DFT results

When a nanosheet of MgI2 in P3m1 (1 layer) is calculated with rVV10, the hole eff. mass (directional harmonic avg.) is 0.594 mₑ.
When GeBi2Se4 in R-3m is calculated with r²SCAN+rVV10, the hole eff. mass (directional harmonic avg.) is 0.268 mₑ.
When CdBeHg2Te4 in I-42m is calculated with WC, the hole eff. mass (directional harmonic avg.) is 0.082 mₑ.
We ran DFT (r2SCAN) on ordered Mg2Si0.25Sn0.75 in Pm-3m and found that its hole eff. mass (directional harmonic avg.) is 0.194 mₑ.
We ran DFT (PBEsol) on Cu2HPS4 in P1 (remark: doubtful) and found that its hole eff. mass (directional harmonic avg.) is 1.043 mₑ.
When Zn3Cd5SeTe7 in Pmm2 is calculated with DFT (r2SCAN), the hole eff. mass (directional harmonic avg.) is 0.225 mₑ, the median photon energy hν for optical transitions is 4.734 eV and the excess enthalpy over a mechanical mixture of Pmm2 Zn8SeTe7 and Pmm2 Cd8SeTe7 is 11.03 meV/atom.
When CrClBr2 in C2/m is calculated with rev-vdW-DF2, the hole eff. mass (directional harmonic avg.) is 3.348 mₑ and the largest on-site spin moment is 2.883 μB.
We ran r²SCAN+D3(BJ) on a nanosheet of SrBi2O4 in R-3m (2 layers) and found that its hole eff. mass (directional harmonic avg.) is 1.046 mₑ.
We ran r²SCAN+D3(BJ) on CuBiO2 in C2/m (remark: doubtful) and found that its hole eff. mass (directional harmonic avg.) is 2.128 mₑ.
When InAlPSb in Cc is calculated with DFT (PBEsol), the hole eff. mass (directional harmonic avg.) is 0.150 mₑ, the shear modulus (VRH average) is 30.82 GPa, the E_Hill is 79.10 GPa, the νH is 0.283 and the empirical Vickers hardness estimate is 4.653 GPa.
We ran MS2 on Sc4Sb3AsO12 in R3m (remark: doubtful) and found that its hole eff. mass (directional harmonic avg.) is 2.504 mₑ.
We ran DFT (PBEsol) on TlIn3Sc4O8 in Pm (remark: doubtful) and found that its hole eff. mass (directional harmonic avg.) is 0.861 mₑ.
We ran hybrid DFT (HSE06) on NbCoPb in F-43m (remark: doubtful) and found that its hole eff. mass (directional harmonic avg.) is 0.570 mₑ.
We ran HSE06+D3(BJ) on SbNSe in P2_1/c (remark: doubtful) and found that its hole eff. mass (directional harmonic avg.) is 0.284 mₑ.
We ran PBEsol+D3(BJ) on InAl2GaP3As in Pm and found that its hole eff. mass (directional harmonic avg.) is 0.286 mₑ.
We ran SOGGA11 on Zn3V2O8 in R-3m and found that its hole eff. mass (directional harmonic avg.) is 1.649 mₑ.
When Cs2GeBr6 in Fm-3m is calculated with r²SCAN+SOC, the hole eff. mass (directional harmonic avg.) is 1.537 mₑ.
When Hf3ZrTi2S4Se8 in P1 is calculated with DFT (r2SCAN) (remark: doubtful: the cell may not be fully relaxed), the hole eff. mass (directional harmonic avg.) is 0.543 mₑ.
When ordered GaP0.5As0.5 in P2_1/m is calculated with DFT (r2SCAN), the hole eff. mass (directional harmonic avg.) is 0.186 mₑ.
We ran DFT (r2SCAN) on monoclinic Y2O3 and found that its hole eff. mass (directional harmonic avg.) is 1.354 mₑ.
We ran SOGGA on SrPb2Te3 in P-3m1 and found that its hole eff. mass (directional harmonic avg.) is 0.226 mₑ, its shear modulus (VRH average) is 23.70 GPa, its E_Hill is 59.98 GPa, its C11 is 72.34 GPa and its C12 is 19.95 GPa.
When Ba3SrNb2O9 in P-3m1 is calculated with vdW-DF-C09 (remark: doubtful), the hole eff. mass (directional harmonic avg.) is 1.706 mₑ.
When BaSr5S2Te2Se2 in Pm is calculated with DFT (r2SCAN), the hole eff. mass (directional harmonic avg.) is 0.485 mₑ, the shear modulus (VRH average) is 26.51 GPa, the E_Hill is 65.57 GPa, the excess enthalpy over a mechanical mixture of P2/m Ba3STeSe and P2/m Sr3STeSe is 10.53 meV/atom, the νH is 0.237 and the vL (polycrystal) is 4.176 km s⁻¹.
When Ba3AsPS8 in P3m1 is calculated with PBEsol+D3(BJ) (remark: doubtful), the hole eff. mass (directional harmonic avg.) is 0.582 mₑ.